compound  space group  system  method  result
Cd<sub>2</sub>HgS<sub>2</sub>Se  Cm, #8  (010) facet, 4.1 Å thick  HSE06@PBE  ionization potential 6.35 eV
CoAg<sub>2</sub>Al<sub>3</sub>  P3m1, #156  boron replacing aluminum (site 3 of 3), 1 of 12 replaced  PBE  DOS near E<sub>F</sub> (about ±0.4 eV) 0.476 states/eV per atom; spin polarization ratio near the Fermi energy -3.81 %; total spin magnetic moment of the cell 0.349 Bohr magnetons; maximum local spin moment 0.178 Bohr magnetons